First-principles data

Mg3O2Se (P-3m1) by GGA-PBE -> ΔH_f -1.92 eV atom⁻¹
ordered CdSe0.2Te0.8 (I-4) by DFT-LDA (remark: doubtful: it includes the strain energy of another functional's geometry) -> ΔH_f -0.39 eV atom⁻¹